We ran r2SCAN on IrPtP₄ (space group Pbca, No. 61) and found that its E_compound − E_competing phases is 16 meV atom⁻¹.
We ran r²SCAN+rVV10 on Ga3OCl5 (space group P-1) and found that its E_compound − E_competing phases is 39 meV atom⁻¹.
We ran r2SCAN on Re₂OsC (space group P-6m2, No. 187) (remark: with spin-orbit coupling) and found that its E_compound − E_competing phases is 44 meV atom⁻¹.
We ran r2SCAN on CuHgCdInTe4 (space group I-4) and found that its E_compound − E_competing phases is 7 meV atom⁻¹.
When PdRe₂O₈ (space group C222₁, No. 20) is calculated with vdW-DF3-opt2 (remark: with spin-orbit coupling), the E_compound − E_competing phases is 42 meV atom⁻¹.
We ran r²SCAN+rVV10 on CuAu₃Ga₂Al₂Te₈ (space group P-4, No. 81) (remark: with spin-orbit coupling) and found that its E_compound − E_competing phases is 41 meV atom⁻¹.
When Ca₂FeOsO₆ (space group P2₁/c, No. 14) is calculated with r²SCAN+U, the E_compound − E_competing phases is 26 meV atom⁻¹.
When TlInSeS (space group R3m, No. 160) is calculated with HSE06+D3, the E_compound − E_competing phases is 18 meV atom⁻¹.
When Sc3B3N (space group P-3m1) is calculated with r2SCAN, the E_compound − E_competing phases is 16 meV atom⁻¹.
When CsRbHfWB₂O₉ (space group P2₁, No. 4) is calculated with r2SCAN, the E_compound − E_competing phases is 28 meV atom⁻¹.
We ran r2SCAN on Zr₅Al₂AsN (space group C2/c, No. 15) and found that its E_compound − E_competing phases is 27 meV atom⁻¹ and its electronic density of states at the Fermi level N(EF) is 0.48 per eV per atom.
We ran r²SCAN+rVV10 on Zn₃In₈Sn₃N₁₄ (space group P2₁, No. 4) and found that its E_compound − E_competing phases is 9 meV atom⁻¹.